First-principles data

At the r²SCAN level, PtF3 (R-3) shows a shortest Pt–F bond length of 1.96 angstrom.
According to r²SCAN, Mg5ZnIn2 (P63/mmc) has a shortest Zn–In bond length of 2.68 angstrom, a shortest Mg–Zn bond length of 2.76 angstrom and a shortest Mg–In bond length of 2.92 angstrom.
At the r²SCAN level, Ba10YBi9O30 (P-1) shows a shortest Bi–O bond length of 2.12 angstrom, a shortest Y–O bond length of 2.25 angstrom and a shortest Ba–O bond length of 2.70 angstrom.
At the r²SCAN level, BaSrLaBiO6 (P-1) shows a shortest Bi–O bond length of 2.11 angstrom, a shortest La–O bond length of 2.35 angstrom, a shortest Sr–O bond length of 2.55 angstrom and a shortest Ba–O bond length of 2.67 angstrom.
According to r²SCAN, cubic perovskite TlMgF3 has a shortest Mg–F bond length of 2.04 angstrom and a shortest Tl–F bond length of 2.89 angstrom.
At the r2SCAN+U level, Ra2GdUO6 (Fm-3m) shows a shortest U–O bond length of 2.15 angstrom, a shortest Gd–O bond length of 2.28 angstrom and a shortest Ra–O bond length of 3.14 angstrom.
According to r2SCAN+rVV10, KSnI2Br (P21/m) has a shortest Sn–Br bond length of 2.70 angstrom, a shortest Sn–I bond length of 3.03 angstrom and a shortest K–Br bond length of 3.25 angstrom.
According to r²SCAN, AgCu2O4 (I41/a) has a shortest Cu–O bond length of 1.84 angstrom and a shortest Ag–O bond length of 2.10 angstrom.
According to r²SCAN, SrPb2HgF8 (Pmmm) has a shortest Hg–F bond length of 2.41 angstrom, a shortest Sr–F bond length of 2.50 angstrom and a shortest Pb–F bond length of 2.51 angstrom.
According to r²SCAN, Yb2(C2O4)(HPO3)2·4H2O (P-1) has a shortest H–O bond length of 0.97 angstrom, a shortest C–O bond length of 1.25 angstrom, a shortest H–P bond length of 1.39 angstrom, a shortest P–O bond length of 1.52 angstrom and a shortest Yb–O bond length of 2.25 angstrom.
According to r²SCAN, Ca2Pt2Zn (Immm) has a shortest Pt–Zn bond length of 2.57 angstrom and a shortest Ca–Pt bond length of 3.01 angstrom.
According to r²SCAN, CsIrO4 (I41/a) has a shortest Ir–O bond length of 1.76 angstrom and a shortest Cs–O bond length of 3.08 angstrom.